Calculated properties

Task: estimate the RPBE result for Al₂In₅N₇ [R-3m, #166] (remark: doubtful: it includes the strain energy of another functional's geometry).
Answer: energy of formation 0.02 eV per atom

Q: What does MS2 give for TiHfCN [P4/mmm, #123]?
A: The energy of formation is -1.43 eV per atom.

Task: estimate the PBE+D3(BJ) result for Li2SnPbI6 [P4/mmm] (remark: doubtful: it includes the strain energy of another functional's geometry).
Answer: energy of formation -0.80 eV per atom

Task: estimate the PBE result for AlCuNiIr [P4mm, #99] (remark: doubtful: it includes the strain energy of another functional's geometry).
Answer: energy of formation -0.16 eV per atom

Q: What does PET-OMat-S (machine-learned potential) give for Cd2HgTe3 [Imm2]?
A: The energy of formation is -0.36 eV per atom.

Task: estimate the PET-MAD-S 1.6 (machine-learned potential) result for Zn5S3Se2 [R3m].
Answer: energy of formation -0.95 eV per atom

Q: What does PBEsol give for 2H-InCuO₂?
A: The energy of formation is -1.19 eV per atom.

Task: estimate the PBE result for AlSc₂YN₄ [Cccm, #66].
Answer: energy of formation -1.50 eV per atom

Task: estimate the PBE+D3(BJ) result for AlB₅Sb₆ [Amm2, #38].
Answer: energy of formation 0.90 eV per atom

Q: What does PBEsol give for PtMnO₃ [R3c, #161]?
A: The energy of formation is -0.91 eV per atom.

Task: estimate the LDA result for WNbVSi6 [P2] (remark: doubtful: it includes the strain energy of another functional's geometry).
Answer: energy of formation -0.51 eV per atom

Q: What does WC give for Be₂RbBO₃F₂ [R32, #155] (remark: doubtful: it includes the strain energy of another functional's geometry)?
A: The energy of formation is -2.85 eV per atom.

Q: What does r²SCAN+D4 give for AlB₄N₅ [R3m, #160] (remark: doubtful: it includes the strain energy of another functional's geometry)?
A: The energy of formation is -1.22 eV per atom.

Q: What does PBE+U give for TaFeBa₄O₈ [Cmmm, #65]?
A: The energy of formation is -3.04 eV per atom.

Task: estimate the LDA result for GaAl2B3N6 [P3m1].
Answer: energy of formation -1.16 eV per atom

Q: What does r2SCAN give for AuCs₂SbI₆ [P4/mmm, #123]?
A: The energy of formation is -0.99 eV per atom.

Q: What does PBE give for ordered PdGe₀.₅Si₀.₅ [Pm, #6]?
A: The energy of formation is -0.44 eV per atom.

Task: estimate the PBE result for Al₂GaBSb₄ [P3m1, #156].
Answer: energy of formation 0.11 eV per atom

Task: estimate the LDA result for SnZr₂HfO₈ [C222, #21] (remark: doubtful: it includes the strain energy of another functional's geometry).
Answer: energy of formation -3.32 eV per atom

Task: estimate the SevenNet-l3i5 (machine-learned potential) result for ordered Sc₀.₅In₀.₅N [P4/mmm, #123].
Answer: energy of formation -0.79 eV per atom

Task: estimate the r2SCAN result for YNa₃Cl₆ [Fm-3m, #225].
Answer: energy of formation -2.15 eV per atom

Q: What does WC give for RuZrSr₂O₆ [C2/m, #12] (remark: doubtful: it includes the strain energy of another functional's geometry)?
A: The energy of formation is -2.85 eV per atom.

Q: What does r2SCAN give for WMoP3As [Cm]?
A: The energy of formation is -0.40 eV per atom.

Task: estimate the AM05 result for Al₈Ni₄Th [I4/mmm, #139] (remark: doubtful: it includes the strain energy of another functional's geometry).
Answer: energy of formation -0.57 eV per atom

Q: What does SCAN give for B₂NSb [R3m, #160] (remark: doubtful: it includes the strain energy of another functional's geometry)?
A: The energy of formation is 0.76 eV per atom.

Task: estimate the PBE result for Ge₂ZrTiO₈ [Pmm2, #25] (remark: doubtful: it includes the strain energy of another functional's geometry).
Answer: energy of formation -2.17 eV per atom

Q: What does PET-OMAD-S (machine-learned potential) give for Bi₃AsSeTe₅ [Cm, #8]?
A: The energy of formation is -0.19 eV per atom.

Q: What does PBE give for AlInSc₃N₅ [R3m, #160] (remark: doubtful: it includes the strain energy of another functional's geometry)?
A: The energy of formation is -1.23 eV per atom.

Task: estimate the WC result for MoW₂Se₉ [Cmmm, #65].
Answer: energy of formation 0.21 eV per atom

Task: estimate the r2SCAN result for HfGeSi [Fdd2, #43].
Answer: energy of formation -0.44 eV per atom

Q: What does PET-OMat-S (machine-learned potential) give for TaSi₂CGe₂ [P3m1, #156]?
A: The energy of formation is 0.30 eV per atom.

Q: What does WC give for HgNa₂SiO₄ [C222₁, #20] (remark: doubtful: it includes the strain energy of another functional's geometry)?
A: The energy of formation is -1.82 eV per atom.